Compound	Symmetry	Case	Method	Remark	Result
Ca3Ir4Ge4	I-43m	r2SCAN-relaxed structure	PBEsol + Boltzmann transport with a constant relaxation time	the same calculation in r2SCAN missed its lab check on Hall coefficients for a constant mean free path	ordinary RH (295 K, B → 0) -20.4 ×10⁻¹⁰ m³/C
CaPd2As2	I4/mmm	r2SCAN-relaxed structure	PBEsol + Boltzmann transport with a constant mean free path	the same calculation in r2SCAN missed its lab check	low-field ordinary Hall constant at 295 K for a field applied along the a direction (positive if hole-like) -0.363 ×10⁻¹⁰ m³/C; low-field ordinary Hall coefficient RH at 295 K for B ∥ c -0.604 ×10⁻¹⁰ m³/C; ordinary Hall effect (OHE) coefficient averaged over orientations at 295 K (weak field, negative for electrons) -0.444 ×10⁻¹⁰ m³/C